Relaxed structures from a DFT study of an uncharged 180° domain wall in an NbOI2-type monolayer of NbOClBr (Cl and Br on alternate bridges, with the metals paired across Cl)

They can include metastable forms, forms that only their symmetry keeps from distorting, and reference structures, such as a clean host or a free molecule. Many lattices were held, and may come from another functional.

A free-standing sheet (4 Br, 4 Cl, 4 Nb and 4 O atoms), relaxed in r2SCAN+rVV10:
16
Lattice="3.8672 0 0 0 13.7452 0 0 0 18" pbc="T T F"
Cl 0.049 0 7.042
Cl 0.049 6.873 7.042
Br 3.859 3.436 7.203
Br 0.107 10.309 7.203
Nb 0.143 1.462 9
O 1.969 1.504 9
Nb 0.143 5.41 9
O 1.969 5.368 9
Nb 3.822 8.335 9
O 1.997 8.377 9
O 1.997 12.241 9
Nb 3.822 12.283 9
Br 3.859 3.436 10.797
Br 0.107 10.309 10.797
Cl 0.049 0 10.958
Cl 0.049 6.873 10.958

A free-standing sheet (8 Br, 8 Cl, 8 Nb and 8 O atoms), relaxed in r2SCAN+rVV10:
32
Lattice="3.8672 0 0 0 27.4905 0 0 0 18" pbc="T T F"
Cl 0.049 0 7.042
Cl 0.015 6.873 7.046
Cl 0.049 13.745 7.042
Cl 0.083 20.618 7.046
Br 3.859 3.435 7.201
Br 3.859 10.31 7.201
Br 0.107 17.181 7.201
Br 0.107 24.055 7.201
Nb 0.143 1.463 9
O 1.969 1.505 9
Nb 0.146 5.408 9
O 1.967 5.353 9
Nb 0.146 8.337 9
O 1.967 8.393 9
O 1.969 12.241 9
Nb 0.143 12.283 9
O 1.997 15.25 9
Nb 3.822 15.208 9
O 1.999 19.098 9
Nb 3.82 19.154 9
O 1.999 22.138 9
Nb 3.82 22.082 9
O 1.997 25.986 9
Nb 3.822 26.028 9
Br 3.859 3.435 10.799
Br 3.859 10.31 10.799
Br 0.107 17.181 10.799
Br 0.107 24.055 10.799
Cl 0.049 0 10.958
Cl 0.015 6.873 10.954
Cl 0.049 13.745 10.958
Cl 0.083 20.618 10.954

A free-standing sheet (8 Br, 8 Cl, 8 Nb and 8 O atoms), relaxed in r2SCAN+rVV10:
32
Lattice="3.8672 0 0 0 27.4905 0 0 0 18" pbc="T T F"
Cl 0.017 0 7.047
Cl 0.017 6.873 7.047
Cl 0.017 13.745 7.047
Cl 0.017 20.618 7.047
Br 3.861 3.436 7.198
Br 3.861 10.309 7.198
Br 3.861 17.182 7.198
Br 3.861 24.054 7.198
Nb 0.15 1.465 9
O 1.97 1.521 9
Nb 0.15 5.408 9
O 1.97 5.351 9
Nb 0.15 8.337 9
O 1.97 8.394 9
O 1.97 12.224 9
Nb 0.15 12.28 9
Nb 0.15 15.21 9
O 1.97 15.266 9
O 1.97 19.097 9
Nb 0.15 19.153 9
Nb 0.15 22.083 9
O 1.97 22.139 9
Nb 0.15 26.026 9
O 1.97 25.969 9
Br 3.861 3.436 10.802
Br 3.861 10.309 10.802
Br 3.861 17.182 10.802
Br 3.861 24.054 10.802
Cl 0.017 0 10.953
Cl 0.017 6.873 10.953
Cl 0.017 13.745 10.953
Cl 0.017 20.618 10.953

A free-standing sheet (8 Br, 8 Cl, 8 Nb and 8 O atoms), relaxed in r2SCAN+rVV10:
32
Lattice="3.8672 0 0 0 27.4905 0 0 0 18" pbc="T T F"
Cl 0.026 0 7.046
Cl 0.072 6.873 7.046
Cl 0.072 13.745 7.046
Cl 0.026 20.618 7.046
Br 0.049 3.436 7.198
Br 0.049 10.309 7.199
Br 0.049 17.182 7.198
Br 0.049 24.054 7.199
O 1.944 1.52 9
Nb 3.765 1.465 9
Nb 0.201 5.408 9
O 2.022 5.352 9
Nb 0.204 8.337 9
O 2.025 8.392 9
O 2.025 12.225 9
Nb 0.204 12.281 9
Nb 0.201 15.21 9
O 2.022 15.265 9
O 1.944 19.098 9
Nb 3.765 19.153 9
O 1.941 22.138 9
Nb 3.762 22.082 9
O 1.941 25.971 9
Nb 3.762 26.026 9
Br 0.049 3.436 10.802
Br 0.049 10.309 10.801
Br 0.049 17.182 10.802
Br 0.049 24.054 10.801
Cl 0.026 0 10.954
Cl 0.072 6.873 10.954
Cl 0.072 13.745 10.954
Cl 0.026 20.618 10.954

A free-standing sheet (4 Br, 4 Cl, 4 Nb and 4 O atoms), relaxed in PBEsol:
16
Lattice="3.8648 0 0 0 13.6849 0 0 0 18" pbc="T T F"
Cl 0.049 0 7.061
Cl 0.049 6.842 7.061
Br 3.859 3.421 7.217
Br 0.104 10.264 7.217
Nb 0.142 1.461 9
O 1.973 1.506 9
O 1.973 5.336 9
Nb 0.142 5.381 9
O 1.99 8.349 9
Nb 3.821 8.304 9
O 1.99 12.179 9
Nb 3.821 12.224 9
Br 3.859 3.421 10.783
Br 0.104 10.264 10.783
Cl 0.049 0 10.939
Cl 0.049 6.842 10.939

A free-standing sheet (8 Br, 8 Cl, 8 Nb and 8 O atoms), relaxed in PBEsol:
32
Lattice="3.8648 0 0 0 27.3698 0 0 0 18" pbc="T T F"
Cl 0.049 0 7.061
Cl 0.019 6.842 7.065
Cl 0.049 13.685 7.061
Cl 0.079 20.527 7.065
Br 3.859 3.42 7.215
Br 3.859 10.265 7.215
Br 0.104 17.105 7.215
Br 0.104 23.95 7.215
Nb 0.142 1.462 9
O 1.973 1.506 9
O 1.973 5.32 9
Nb 0.147 5.379 9
Nb 0.147 8.306 9
O 1.973 8.365 9
Nb 0.142 12.223 9
O 1.973 12.179 9
Nb 3.821 15.147 9
O 1.99 15.191 9
O 1.99 19.004 9
Nb 3.817 19.064 9
Nb 3.817 21.991 9
O 1.99 22.05 9
O 1.99 25.864 9
Nb 3.821 25.908 9
Br 3.859 3.42 10.785
Br 3.859 10.265 10.785
Br 0.104 17.105 10.785
Br 0.104 23.95 10.785
Cl 0.049 0 10.939
Cl 0.019 6.842 10.935
Cl 0.049 13.685 10.939
Cl 0.079 20.527 10.935

A free-standing sheet (8 Br, 8 Cl, 8 Nb and 8 O atoms), relaxed in PBEsol:
32
Lattice="3.8648 0 0 0 27.3698 0 0 0 18" pbc="T T F"
Cl 0.018 0 7.065
Cl 0.018 6.842 7.065
Cl 0.018 13.685 7.065
Cl 0.018 20.527 7.065
Br 3.858 3.421 7.213
Br 3.858 10.264 7.213
Br 3.858 17.106 7.213
Br 3.858 23.949 7.213
Nb 0.146 1.464 9
O 1.972 1.523 9
O 1.972 5.319 9
Nb 0.146 5.379 9
Nb 0.146 8.306 9
O 1.972 8.366 9
Nb 0.146 12.221 9
O 1.972 12.162 9
Nb 0.146 15.149 9
O 1.972 15.208 9
O 1.972 19.004 9
Nb 0.146 19.064 9
Nb 0.146 21.991 9
O 1.972 22.05 9
O 1.972 25.847 9
Nb 0.146 25.906 9
Br 3.858 3.421 10.787
Br 3.858 10.264 10.787
Br 3.858 17.106 10.787
Br 3.858 23.949 10.787
Cl 0.018 0 10.935
Cl 0.018 6.842 10.935
Cl 0.018 13.685 10.935
Cl 0.018 20.527 10.935

A free-standing sheet (8 Br, 8 Cl, 8 Nb and 8 O atoms), relaxed in PBEsol:
32
Lattice="3.8648 0 0 0 27.3698 0 0 0 18" pbc="T T F"
Cl 0.027 0 7.065
Cl 0.071 6.843 7.065
Cl 0.071 13.685 7.065
Cl 0.027 20.528 7.065
Br 0.049 3.421 7.213
Br 0.046 10.264 7.213
Br 0.049 17.106 7.213
Br 0.052 23.949 7.213
O 1.94 1.522 9
Nb 3.768 1.463 9
O 2.023 5.321 9
Nb 0.195 5.379 9
Nb 0.199 8.306 9
O 2.025 8.365 9
Nb 0.199 12.221 9
O 2.025 12.162 9
Nb 0.195 15.148 9
O 2.023 15.207 9
O 1.94 19.006 9
Nb 3.768 19.064 9
Nb 3.765 21.991 9
O 1.938 22.05 9
O 1.938 25.847 9
Nb 3.765 25.906 9
Br 0.049 3.421 10.787
Br 0.046 10.264 10.787
Br 0.049 17.106 10.787
Br 0.052 23.949 10.787
Cl 0.027 0 10.935
Cl 0.071 6.843 10.935
Cl 0.071 13.685 10.935
Cl 0.027 20.528 10.935

A free-standing sheet (2 Br, 2 Cl, 2 Nb and 2 O atoms), relaxed in LDA with the lattice free:
8
Lattice="3.816 0 0 0 6.7804 0 0 0 18" pbc="T T F"
Cl 0.035 0 7.073
Br 0.025 3.39 7.214
Nb 0.087 1.453 9
O 1.955 1.524 9
Nb 0.087 5.327 9
O 1.955 5.257 9
Br 0.025 3.39 10.786
Cl 0.035 0 10.927

A free-standing sheet (2 Br, 2 Cl, 2 Nb and 2 O atoms), relaxed in LDA:
8
Lattice="3.816 0 0 0 6.7804 0 0 0 18" pbc="T T F"
Cl 0.036 0.001 7.106
Br 0.027 3.387 7.246
Nb 0.082 1.453 9.032
O 1.955 1.524 9.044
Nb 0.084 5.327 9.034
O 1.956 5.257 9.022
Br 0.027 3.393 10.819
Cl 0.036 6.779 10.96

A free-standing sheet (4 Br, 4 Cl, 4 Nb and 4 O atoms), relaxed in LDA:
16
Lattice="3.816 0 0 0 13.5609 0 0 0 18" pbc="T T F"
Cl 0.049 0 7.073
Cl 0.049 6.78 7.073
Br 0.04 3.39 7.213
Br 0.057 10.171 7.213
Nb 0.062 1.453 9
O 1.957 1.524 9
Nb 0.062 5.327 9
O 1.957 5.257 9
Nb 0.035 8.234 9
O 1.957 8.304 9
O 1.957 12.037 9
Nb 0.035 12.108 9
Br 0.04 3.39 10.787
Br 0.057 10.171 10.787
Cl 0.049 0 10.927
Cl 0.049 6.78 10.927

A free-standing sheet (8 Br, 8 Cl, 8 Nb and 8 O atoms), relaxed in LDA:
32
Lattice="3.816 0 0 0 27.1218 0 0 0 18" pbc="T T F"
Cl 0.049 0 7.073
Cl 0.045 6.78 7.073
Cl 0.049 13.561 7.073
Cl 0.052 20.341 7.073
Br 0.038 3.39 7.213
Br 0.038 10.171 7.213
Br 0.06 16.951 7.213
Br 0.06 23.732 7.213
Nb 0.065 1.453 9
O 1.956 1.524 9
Nb 0.09 5.327 9
O 1.964 5.254 9
Nb 0.09 8.234 9
O 1.964 8.307 9
O 1.956 12.037 9
Nb 0.065 12.108 9
Nb 0.032 15.014 9
O 1.957 15.085 9
O 1.949 18.814 9
Nb 0.007 18.888 9
Nb 0.007 21.795 9
O 1.949 21.868 9
O 1.957 25.598 9
Nb 0.032 25.669 9
Br 0.038 3.39 10.787
Br 0.038 10.171 10.787
Br 0.06 16.951 10.787
Br 0.06 23.732 10.787
Cl 0.049 0 10.927
Cl 0.045 6.78 10.927
Cl 0.049 13.561 10.927
Cl 0.052 20.341 10.927

A free-standing sheet (8 Br, 8 Cl, 8 Nb and 8 O atoms), relaxed in LDA:
32
Lattice="3.816 0 0 0 27.1218 0 0 0 18" pbc="T T F"
Cl 0.035 0 7.073
Cl 0.035 6.78 7.073
Cl 0.035 13.561 7.073
Cl 0.035 20.341 7.073
Br 0.025 3.39 7.214
Br 0.025 10.171 7.214
Br 0.025 16.951 7.214
Br 0.025 23.732 7.214
Nb 0.087 1.453 9
O 1.956 1.525 9
Nb 0.087 5.327 9
O 1.956 5.256 9
Nb 0.087 8.234 9
O 1.956 8.305 9
O 1.956 12.036 9
Nb 0.087 12.108 9
Nb 0.087 15.014 9
O 1.956 15.086 9
O 1.956 18.817 9
Nb 0.087 18.888 9
Nb 0.087 21.795 9
O 1.956 21.866 9
O 1.956 25.597 9
Nb 0.087 25.669 9
Br 0.025 3.39 10.786
Br 0.025 10.171 10.786
Br 0.025 16.951 10.786
Br 0.025 23.732 10.786
Cl 0.035 0 10.927
Cl 0.035 6.78 10.927
Cl 0.035 13.561 10.927
Cl 0.035 20.341 10.927

A free-standing sheet (8 Br, 8 Cl, 8 Nb and 8 O atoms), relaxed in LDA:
32
Lattice="3.816 0 0 0 27.1218 0 0 0 18" pbc="T T F"
Cl 0.041 0 7.073
Cl 0.056 6.781 7.073
Cl 0.056 13.561 7.073
Cl 0.041 20.341 7.073
Br 0.049 3.39 7.213
Br 0.046 10.171 7.213
Br 0.049 16.951 7.213
Br 0.051 23.732 7.213
O 1.937 1.525 9
Nb 3.809 1.453 9
Nb 0.104 5.327 9
O 1.976 5.255 9
Nb 0.106 8.234 9
O 1.976 8.306 9
O 1.976 12.035 9
Nb 0.106 12.108 9
Nb 0.104 15.014 9
O 1.976 15.086 9
O 1.937 18.816 9
Nb 3.809 18.888 9
Nb 3.807 21.795 9
O 1.937 21.867 9
O 1.937 25.596 9
Nb 3.807 25.669 9
Br 0.049 3.39 10.787
Br 0.046 10.171 10.787
Br 0.049 16.951 10.787
Br 0.051 23.732 10.787
Cl 0.041 0 10.927
Cl 0.056 6.781 10.927
Cl 0.056 13.561 10.927
Cl 0.041 20.341 10.927
